DFT results

| Compound | Symmetry | System | Method | Remark | Result |
|---|---|---|---|---|---|
| orthorhombic perovskite BaHfS3 | - | - | DFT (r2SCAN) | - | mean onsite force constant of the barium atoms 57 N/m; mean onsite force constant of the hafnium atoms 166 N/m; mean onsite force constant of the sulfur atoms 107 N/m |
| calcium platinum oxide Ca3PtO6 | R-3 | at 300 K | DFT (r2SCAN) | metallic, and in good metals electrons carry most of the heat; the lattice part leaves out scattering by electrons, so may be too high | a-axis κ_ph within one 100 nm crystallite 4.1 W/m-K; intragrain lattice thermal conductivity along b for a grain size of 100 nm 4.1 W/m-K; lattice thermal conductivity κ_L of an individual 100 nm crystallite along the c axis 3.6 W/m-K |
| indium aluminum arsenide InAl2As3 | Cc | - | r²SCAN+rVV10 | - | rms displacement of As along the a axis at 298 K 0.090 angstrom; rms vibrational amplitude of As in the b direction at 298 K 0.090 angstrom; u_rms of As along c at 298 K 0.093 angstrom |
| barium copper oxide Ba2Cu3O5 | Cmmm | - | DFT (r2SCAN) | - | rms displacement of Ba along the a axis at 298 K 0.076 angstrom; rms vibrational amplitude of Ba in the b direction at 298 K 0.085 angstrom; u_rms of Ba along c at 298 K 0.083 angstrom; rms displacement of Cu along the a axis at 298 K 0.067 angstrom; rms vibrational amplitude of Cu in the b direction at 298 K 0.063 angstrom; u_rms of Cu along c at 298 K 0.097 angstrom |
| Ag2O(SO4) | C2/m | - | DFT (r2SCAN) | - | Ag-projected ⟨ω_ph⟩ 134 cm^-1; S-projected ⟨ω_ph⟩ 639 cm^-1; O-projected ⟨ω_ph⟩ 458 cm^-1 |
| ErPO4 | I41/amd | at 300 K | DFT (r2SCAN) | - | cubic anharmonic force as a percentage of the harmonic force at classical thermal displacements 12; 100 × τ_4ph⁻¹/τ_total⁻¹ for heat-carrying modes 5; coherences' conductivity κ_C as a percentage of total lattice thermal conductivity 2 |
| SrLaZnRuO6 | Pc | at 600 K | DFT (r2SCAN) | - | frequency ω at which the normalized cumulative κ_L reaches 50% 50 cm^-1; frequency ω at which the normalized cumulative κ_L reaches 90% 205 cm^-1 |
| sodium manganese fluoride NaMnF4 | P2_1/c | - | r²SCAN+U | - | minimum manganese–fluorine bond distance d_min 1.83 angstrom; minimum sodium–fluorine bond distance d_min 2.24 angstrom |
| Sc2P3N7 | P-42_1m | - | DFT (r2SCAN) | signs depend on the cell's orientation | electro-optic coefficient r63 0.26 pm/V; electro-optic coefficient r41 -0.08 pm/V |
| AlTa3(PO4)6 | R3 | - | DFT (r2SCAN) | - | 1D u_rms(Al) at 298 K 0.070 angstrom; 1D u_rms(Ta) at 298 K 0.061 angstrom; 1D u_rms(P) at 298 K 0.071 angstrom; 1D u_rms(O) at 298 K 0.113 angstrom |
| Bi2Ge3Se6 | R3m | at 300 K | r²SCAN+rVV10 | - | phonon frequency below which 50% of the heat is carried for a grain size of 100 nm 53 cm^-1; phonon frequency below which 90% of the heat is carried for a grain size of 100 nm 92 cm^-1 |
| CrMoSiO6 | P42nm | - | r²SCAN+U | - | maximum phonon frequency 857 cm^-1; average phonon frequency 466 cm^-1; Θ_D from the first moment of the phonon DOS 894 K; largest phonon band gap 0 cm^-1; zero-point energy (ZPE) 86.6 meV/atom; constant-volume specific heat capacity at 298 K 0.547 J/(g K) |